DFT (r2SCAN) run on (110)-oriented CrN5Nb2Ta2 surface (I4mm), 8.6 Å film (remark: not the ground state) finished: γ_surf = 1.41 J m-2
DFT (r2SCAN) run on (010)-oriented Pt5Rh6Ta surface (Cmmm), 11.6 Å film finished: γ_surf = 2.18 J m-2
DFT-PBEsol run on AsFe3 (P63/mmc) finished: lowest zone-center optical phonon frequency (negative if imaginary) = 99.42 cm⁻¹
DFT-PBEsol run on CdPb2S3 (Imm2) finished: cell volume per atom = 24.3 Å3/atom
PET-OMat-S (machine-learned potential) run on Ba6Au3SbAs2 (Immm) finished: B_0 = 33 GPa
hybrid DFT (HSE06) run on CdSe4TeZn4 (Imm2) finished: formation energy = -0.78 eV/atom
hybrid DFT (HSE06) run on (10-10)-oriented Cd2MgSe3 surface (P-3m1), 10.3 Å film finished: computed electronic band gap = 1.14 eV
hybrid DFT (HSE06) run on (110)-oriented CuNb5Pt4 surface (P4/mmm), 5.9 Å film (remark: doubtful) finished: density of states within about 0.2 eV of the Fermi energy = 0.689 states/eV per atom
DFT (r2SCAN) run on (010)-oriented silver(II,III) oxide surface (P21/c), 4.6 Å film finished: computed electronic band gap = 0.00 eV
optPBE-vdW run on Bi2La3Se, (10-10) surface slab, about 12 Å thick (on the ordered crystal's own axes) finished: density of states within about 0.2 eV of the Fermi energy = 0.817 states/eV per atom
hybrid DFT (HSE06) run on (11-20)-oriented AgBa2Sr surface (R3m), 6.8 Å film finished: vacuum work function = 2.44 eV
PET-OMat-S (machine-learned potential) run on B20 nickel monosilicide, Mg at the Ni position (Mg_Ni), 1 in 16 finished: substitution energy = 2.34 eV
DFT (r2SCAN) run on HfNb2Mo (P4/mmm) finished: density of states within about 0.2 eV of the Fermi energy = 1.169 states/eV per atom, mean Fermi speed = 4.278 10⁵ m/s
DFT (r2SCAN) run on (100)-oriented C2SiTi surface (P-4m2), 7.9 Å film finished: γ_surf = 2.15 J m-2
PET-OMat-S (machine-learned potential) run on Co3Ti2Y (P4/mmm), vanadium at the Ti position, 1 in 8 finished: substitution energy = 0.68 eV
HSE12 run on HSe2V (R3m) finished: strong-absorption onset (α = 10 μm⁻¹) = 2.588 eV, optical reflectivity at a wavelength of 589 nm = 37.95 %, refractive index at a wavelength of 589 nm = 4.208, extinction coefficient k at 589 nm = 0.000, refractive index at a wavelength of 193 nm = 1.216, extinction coefficient k at 193 nm = 2.623
MS0 run on C2Ga2MnV3 (P3m1), neutral H interstitial defect (H_i), 32-atom cell finished: density of states within about 0.4 eV of the Fermi energy = 0.449 states/eV per atom, spin polarization near the Fermi level = -20.34 %, maximum spin magnetic moment on a single atom = 2.751 Bohr magnetons
DFT (r2SCAN) run on BiP2Sr4 (I-42d), Sn at the Bi position (Sn_Bi), 25% Sn finished: density of states within about 0.4 eV of the Fermi energy = 0.645 states/eV per atom
HISS run on BaLaNO (Pca21), (010) surface, 8.6 Å film finished: conduction band minimum below the vacuum level = 0.77 eV
DFT (r2SCAN) run on CaLa2In9 (P4/mmm), neutral In vacancy (site 1 of 4), 24-atom cell finished: density of states within about 0.4 eV of the Fermi energy = 0.476 states/eV per atom
hybrid DFT (HSE06) run on vanadium disilicide (P3212), Zr at the vanadium position (Zr_V), 1 in 9 finished: substitution energy = 0.75 eV
DFT (r2SCAN) run on ScPt2Zn2Ga2 (R-3m), (0001) surface, 20.7 Å film finished: γ_surf = 1.31 J m-2
DFT-PBEsol run on BiK3O4 (P-1), neutral K-site vacancy (V_K) (site 1 of 3), 32-atom cell (remark: doubtful) finished: computed largest gap near E_F = 1.388 eV
DFT (r2SCAN) run on VPt3 (P63/mmc), Cu substituting for Pt, 1 in 18 finished: density of states within about 0.4 eV of the Fermi energy = 0.817 states/eV per atom, spin polarization near the Fermi level = 45.20 %, total magnetization of the cell = 7.226 Bohr magnetons, maximum spin magnetic moment on a single atom = 1.413 Bohr magnetons
DFT-PBEsol run on (311)-oriented palladium silicide surface (Fm-3m), 11.9 Å film finished: density of states within about 0.2 eV of the Fermi energy = 0.387 states/eV per atom
DFT (r2SCAN) run on Al4NiRu3 (I4/mmm), Mn at the Ni position (Mn_Ni), 1 in 4 finished: substitution energy = 0.60 eV
hybrid DFT (HSE06) run on radium telluride, (110) surface slab, about 13 Å thick finished: IP = 4.19 eV
DFT (LDA) run on platinum dialuminide, (311) surface slab, about 7 Å thick, with Ni for the outermost Al finished: density of states within about 0.2 eV of the Fermi energy = 0.437 states/eV per atom
r2SCAN+SOC run on GePt2Sn (Pmmn), neutral Pt antisite on the Sn site (Pt_Sn), 32-atom cell, from the pure elements (remark: doubtful: it includes the strain energy of another functional's geometry) finished: E_form = 1.41 eV
optB88-vdW run on Si5Sn3 (I-42m), Sb at the Sn position (Sb_Sn) (site 2 of 2), 1 in 15 (remark: doubtful: it includes the strain energy of another functional's geometry) finished: substitution energy = 0.71 eV
DFT (r2SCAN) run on LaSiZn (I-4m2), neutral La self-interstitial (La_i), 30-atom cell, from the pure elements finished: E_form = 3.09 eV
DFT-PBEsol run on IrPTe (P213) finished: lowest zone-center optical phonon frequency (negative if imaginary) = 107.5 cm⁻¹